## otherwise H-terminated Si(001)-(2×1), reaction Ge2H6(g) → GeH3* + GeH3* (dissociative adsorption; GeH3 goes to the Si atom and GeH3 to the C atom) at the two atoms of one dimer (bare Si and bare C), 2.36 nm² cell
HSE06-D3(BJ)//r²SCAN+rVV10 results
remark: not checked against measurements; other bonds change too; the product isn't quite the equation's
reaction energy relative to the separated reactants: -1.27 eV

## ruthenium silicide RuSi (Pm-3m), fluorine trapped by the ruthenium vacancy, F next to 3 Si and 1 Ru
r2SCAN meta-GGA results
q_Bader(F): -0.91 e
fluorine atomic volume V from Bader partitioning: 9.0 Å3

## amorphous InGaZnO_x (In/Ga/Zn molar ratio 3/1/1), In atom (with a share of the trapped electrons; neighbours O at 2.10, 2.25, 2.28 and 2.29 Å; nearest metal In at 2.78 Å; 4.9 Å from the defect) at interstitial H (charge -1; as a hydroxyl; nearest metals Zn at 2.5 Å, Ga at 2.5 Å, Zn at 2.5 Å, In at 2.6 Å and In at 2.8 Å)
LAK on r²SCAN geometries results
remark: such values missed their lab check, which had only other elements; a learned potential made the glass; it may ionize in a larger cell; metals trap two of the electrons, and in HSE06 such forms are almost never as stable as charge +1; includes a lasting rearrangement of the glass
¹¹⁵In quadrupolar coupling constant C_Q: -223 MHz
electric field gradient asymmetry parameter: 0.58

## amorphous SiO2 with 4.1 OH per nm², reaction O-H* + HfI4 → O-HfI3* + HI at a full inhibitor layer of acetic acid (bound by AcOH + OH* → C2H3O2* + H2O; 3.4 per nm²), less one molecule per cell,, 1.45 nm² cell
ωB97M-V//r²SCAN+rVV10 results
remark: not checked against measurements; one patch of a glass that a learned potential made; the separated products may be too high; the slab has a lower form
ΔE_rxn (separated reactants → separated products): -1.04 eV

## thermal ALD of Al3Ta on Al-terminated Al3Ta(110) from Ta(CH3)3Cl2, then Al(CH3)3, doses: 10 Pa for 2 s then 100 Pa for 10 s, with 5 s purges
a mean-field microkinetic model on r²SCAN+rVV10//rev-vdW-DF2 (worse than guessing on published processes) results
remark: this model missed its lab check; growth from the precursor alone may be false; the model has no sink for the precursor's carbon, so any that stays limits growth; saturation is unsure, as dense layers rebuild the surface; growth, with solid C favoured; the co-reactant alone keeps depositing its own metal
net per-cycle Al growth at 300 °C: 5.1 atoms/nm²
net per-cycle Ta growth at 300 °C: 1.7 atoms/nm²

## amorphous In-Ga-Zn oxide (In:Ga:Zn = 10:1:1), In atom (neighbours O at 2.05, 2.08 and 2.08 Å; nearest metal In at 3.21 Å; 3.77 Å from the defect) with the most spin in its sphere at an O vacancy holding one H (charge 0; as H on metal; the missing O was bonded to 3 In; nearest metals In at 2.1 Å, In at 2.1 Å, In at 3.1 Å, In at 3.7 Å and Ga at 3.7 Å)
LAK on r²SCAN geometries results
remark: not checked against measurements; a learned potential made the glass; it may ionize in a larger cell; the isotropic part lacks core polarization; this form is never the stable one in HSE06
¹¹⁵In hyperfine tensor average (Axx + Ayy + Azz)/3: 5334 MHz
smallest-magnitude eigenvalue of the In-115 hyperfine matrix: 5253 MHz
principal value of A(¹¹⁵In) with the second-largest magnitude: 5254 MHz
principal value of A(¹¹⁵In) with the largest magnitude: 5495 MHz

## β-N4Si3 (P63/m), O–P defect pair (O_{N}–P_{Si}), charge +1, spin 1/2, on the N site with 3 Si at a mean 1.73 Å, about Cs symmetry, nucleus: N with 3 Si at 1.74 to 1.75 Å, 2.61 Å from the atom with the most spin
HSE06 hybrid DFT results
remark: this charge is never the stable one
principal component of A(¹⁴N) with the smallest absolute value: 1.90 MHz
nitrogen-14 hyperfine interaction tensor eigenvalue with the middle absolute value: 1.92 MHz
¹⁴N hyperfine A-tensor eigenvalue with the largest absolute value: 11.1 MHz
core-polarization contribution to the ¹⁴N isotropic hyperfine coupling constant: -2.84 MHz

## gas-phase dissociative ionization e⁻ + Hmmp → mmp⁺ (rearranged) + H + 2 e⁻, parent molecule: 1-methoxy-2-methyl-2-propanol, mmp: 1-methoxy-2-methyl-2-propoxyl radical
B2GP-PLYP-D3(BJ)//ωB97X-D3(BJ) results
remark: this method's mean absolute error is over its lab check's limit
thermochemical threshold Eth(0 K): 9.90 eV

## baddeleyite (O2Zr), N–H defect pair (N_{O}–H_{i}), in its lowest form at each charge
r2SCAN meta-GGA results
remark: not checked against measurements
relaxation volume at charge +2, Fermi level at the top of the valence band: 2.9 Å3
relaxation volume at charge +2, Fermi level at the bottom of the conduction band: 3.1 Å3
∂E^f/∂ε_biax, (001) plane, tensile ε > 0, q = +2, EF = VBM: -26 meV/%
∂E_form/∂ε for [100] uniaxial loading with free lateral relaxation, tensile strain positive, charge +2, Fermi energy at the VBM: 24 meV/%

## the gas-phase ion-pair formation e⁻ + Fe(CO)3(N2) → Fe(CO)3⁻ + N2⁺ + e⁻
ωB97M-V//ωB97X-D3(BJ) results
remark: not checked against measurements; far from the other functionals; a ground state's spin is unsure
thermochemical threshold Eth(0 K): 15.18 eV

## reaction CH2(SiH3)2(g) → SiH3CH2SiH2(g) + H(g), parent molecule: 1,3-disilapropane
CCSD(T)//ωB97X-D3(BJ) results
remark: not checked against measurements
bond dissociation energy at 0 K: 3.90 eV

## SiClI3 adsorbed on the Si-terminated (112) surface of tetragonal MoSi2
rev-vdW-DF2 results
remark: an adsorbate has partly split
ΔZPE_ads: -0.02 eV
q_Bader(ads): -0.74 e
work function change upon adsorption at one adsorbate per 1.24 nm²: 0.30 eV
maximum harmonic vibrational wavenumber of the adsorbate: 441 cm^-1

## bare Ru(0001), tetrakis(dimethylamido)hafnium adsorbed on a full inhibitor layer of acetylacetone (enol) (bound by Hacac → C5H7O2* + ½ H2; 2.5 per nm²), 1.57 nm² cell, gas at 10 Pa
transition-state theory on r²SCAN+rVV10 results
remark: not checked against measurements; with estimated vibrations
lg θeq for molecular adsorption at 250 °C, with no reactions considered: -6.7

## wurtzite Al0.67Sc0.33N doped with 16.7% B on the cation sites, (0001) film at 0% biaxial strain, one quasi-random Al24Sc16B8N48 cell
r2SCAN meta-GGA results
remark: not checked against measurements
basal-plane static dielectric constant at fixed strain: 11.31
static relative permittivity εr along c at constant strain: 16.55

## reaction InCl(NH2)(g) → In(NH2)(g) + Cl(g)
CCSD(T)//ωB97X-D3(BJ) results
remark: not checked against measurements
bond dissociation energy at 0 K: 2.18 eV

## gallium nitride GaN, vacancy–H defect pair (Va_{N}–H_{i}), charge +1, spin 1/2, about Cs symmetry
DD-PBE0 on HSE06 geometries results
remark: this charge is never the stable one
N↑ − N↓ summed over all Ga atoms: 0.52 electrons
N↑ − N↓ summed over all H atoms: 0.16 electrons
N↑ − N↓ summed over all N atoms: 0.33 electrons